DFT results

When a Zn atom (bonded to 5 O; 3.65 Å from the defect) at interstitial H (charge -1; as H on metal; nearest metals In at 1.8 Å, Zn at 1.8 Å, Ga at 2.8 Å, In at 2.9 Å and Zn at 3.0 Å) in amorphous In-Ga-Zn oxide (In:Ga:Zn = 4:2:3) is calculated with r²SCAN (remark: not checked against measurements; a learned potential made the glass; usually not the lowest form at this charge; without the cell's charged background, about 0.2 eV higher per unit of positive charge; with the core hole its sign may differ), the initial-state Zn 1s core-level shift (CLS) from the mean Zn binding energy in the defect-free film is 0.36 eV and the Zn 1s binding energy shift in the initial-state approximation, relative to the same atom without the defect is -0.03 eV.
When a Zn atom (bonded to 5 O; to 4 O without the defect; 3.56 Å from the defect) at an O vacancy holding two H (charge 0; as two H on metals; the missing O was bonded to 4 In; nearest metals In at 2.1 Å, In at 2.3 Å, In at 2.3 Å, In at 2.5 Å and Zn at 3.5 Å) in amorphous InGaZnO4 of low density (5.53 g/cm³) is calculated with r²SCAN (remark: not checked against measurements; a learned potential made the glass; the structure isn't a minimum in HSE06; with the core hole its sign may differ), the initial-state Zn 1s core-level shift (CLS) from the mean Zn binding energy in the defect-free film is 0.09 eV and the Zn 1s binding energy shift in the initial-state approximation, relative to the same atom without the defect is -0.31 eV.
We ran r²SCAN on a Zn atom (with a share of the trapped electrons; neighbours O at 1.96, 2.02 and 2.13 Å; nearest metal Zn at 2.54 Å; 1.44 Å from the defect) at an O vacancy (charge 0; the missing O was bonded to 1 In and 3 Zn; nearest metals Zn at 1.4 Å, Zn at 1.8 Å, In at 2.0 Å, Zn at 2.5 Å and Zn at 3.1 Å) in non-crystalline In-Zn oxide of metal composition In:Zn = 1:3 (remark: not checked against measurements; a learned potential made the glass; the structure isn't a minimum in HSE06; with the core hole its sign may differ) and found that its initial-state Zn 1s core-level shift (CLS) from the mean Zn binding energy in the defect-free film is 0.76 eV and its Zn 1s binding energy shift in the initial-state approximation, relative to the same atom without the defect is 0.42 eV.
We ran r²SCAN on a Zn atom (neighbours O at 1.95, 1.98, 2.02 and 2.10 Å; nearest metal Ga at 2.97 Å; 3.84 Å from the defect) at interstitial H (charge +1; as a hydroxyl; nearest metals Ga at 2.4 Å, In at 2.5 Å, Ga at 2.5 Å, Zn at 2.6 Å and Ga at 2.9 Å) in amorphous InGaZnO_x (In/Ga/Zn molar ratio 2/2/1) (remark: not checked against measurements; a learned potential made the glass; without the cell's charged background, about 0.2 eV higher per unit of positive charge; with the core hole its sign may differ) and found that its initial-state Zn 1s core-level shift (CLS) from the mean Zn binding energy in the defect-free film is 0.65 eV and its Zn 1s binding energy shift in the initial-state approximation, relative to the same atom without the defect is 0.72 eV.